Computed values

We ran HSE06-D3(BJ) on r2SCAN+rVV10 geometries on an antiparallel bilayer of ZrSe2 sliding from AbC AcB to AbC BaC stacking (at +2% biaxial strain, sites lettered from the bottom, anions in capitals) (remark: not checked against measurements) and found that its change in the electrostatic potential step (top vacuum minus bottom vacuum) is -79.7 mV and its switchable out-of-plane polarization P_2D (half the absolute change in dipole per area) is 0.353 pC/m.